We ran DFT-PBEsol on a Cu-for-Co substitution (site 2 of 4) in Ti<sub>2</sub>NbCo<sub>8</sub>Al in Pmm2 (sublattice concentration 1/16) and found that its mean density of states in a window of roughly ±0.4 eV centred on E<sub>F</sub> is 1.297 states/eV per atom, its spin polarization P close to the Fermi level is -0.46 % and its max. atomic spin moment m<sub>s</sub> is 0.016 μB.

When TiCoSi in Pnma is calculated with DFT-PBE, the mean density of states in a window of roughly ±0.4 eV centred on E<sub>F</sub> is 0.792 states/eV per atom.

We ran DFT-PBE on TaSiC<sub>2</sub> in P6<sub>3</sub>mc and found that its mean density of states in a window of roughly ±0.4 eV centred on E<sub>F</sub> is 0.271 states/eV per atom.

We ran DFT-PBE on TaC in I4/mmm (under -2% of biaxial strain in the (001) plane) and found that its mean density of states in a window of roughly ±0.4 eV centred on E<sub>F</sub> is 0.306 states/eV per atom.

We ran revPBE on Ba<sub>2</sub>CuHgS<sub>4</sub> in P4/mmm (remark: doubtful) and found that its mean density of states in a window of roughly ±0.4 eV centred on E<sub>F</sub> is 0.123 states/eV per atom.

When a neutral O vacancy (next to 1 Nb and 2 Ru) in RuNbO4 in Cmmm (24-atom cell) is calculated with LAK, the mean density of states in a window of roughly ±0.4 eV centred on E<sub>F</sub> is 0.447 states/eV per atom.

We ran DFT (LDA) on Zr substituting for Hf (next to 6 N) in Hf3CN2 in P-3m1 (under +0.8% of biaxial strain in the (0001) plane ({111} on the underlying cubic axes), 16.7% Zr) and found that its mean density of states in a window of roughly ±0.4 eV centred on E<sub>F</sub> is 0.276 states/eV per atom.

We ran LDA+SOC on Sn3SiGe4 in P-43m and found that its mean density of states in a window of roughly ±0.4 eV centred on E<sub>F</sub> is 0.067 states/eV per atom.

When NiCuAl in P3m1 is calculated with LDA (VWN), the mean density of states in a window of roughly ±0.4 eV centred on E<sub>F</sub> is 0.590 states/eV per atom.

We ran DFT-PBE on N substituting for C in Si3C2Ge in I-4m2 (10% N) and found that its mean density of states in a window of roughly ±0.4 eV centred on E<sub>F</sub> is 0.237 states/eV per atom.

When a neutral Hf vacancy (8-fold site) in Hf5Ga3 in P63/mcm (32-atom cell) is calculated with DFT-PBE (remark: doubtful: the average over energy may be far from the value at the Fermi level itself, and can even change the other way), the mean density of states in a window of roughly ±0.4 eV centred on E<sub>F</sub> is 0.745 states/eV per atom.

When Cu substituting for Ni in FeNiB2 in Amm2 (1 in 6) is calculated with DFT-PBEsol, the mean density of states in a window of roughly ±0.4 eV centred on E<sub>F</sub> is 0.432 states/eV per atom, the spin polarization P close to the Fermi level is -10.63 %, the total spin magnetic moment of the cell is 7.508 μB and the max. atomic spin moment m<sub>s</sub> is 1.301 μB.